DFT results

| Compound | Space group | System | Functional | Defect formation energy [eV] |
|---|---|---|---|---|
| Nb4GeC2Sb | P-6m2 | neutral C vacancy, 32-atom cell, from the pure elements | MACE-MPA-0 (machine-learned potential) | 1.72 |
| monoclinic ordered HfS1.5Se0.5 | Pm | neutral native S interstitial (S_{i}), 24-atom cell, from the pure elements | r²SCAN+D3(BJ) | 1.41 |
| rhombohedral SrNiGe2 | R-3m | neutral Ge vacancy (V_{Ge}), 32-atom cell, from the pure elements | DFT (r2SCAN) | 1.48 |
| monoclinic Ge8SSe2Te5 | Pm | neutral antisite Te on the Se sublattice (Te_{Se}) (3-fold site), 32-atom cell, from the pure elements | DFT (PBEsol) | 0.27 |